{"compound": "Al2Zr4C5", "space_group": "P-3m1", "system": "oxygen dissolved at low concentration", "method": "r²SCAN", "C-site substitutional solution enthalpy of O [eV]": -4.48, "ΔH_sol(O on C site) at saturation [eV]": 0.91, "O_C defect relaxation volume ΔV_rel [Å^3]": -3.6}
{"compound": "Ta3Nb4C7", "space_group": "P63/m", "system": "dilute O solute", "method": "r²SCAN", "C-site substitutional solution enthalpy of O [eV]": -2.80, "ΔH_sol(O on C site) at saturation [eV]": 0.94, "O_C defect relaxation volume ΔV_rel [Å^3]": 0.6}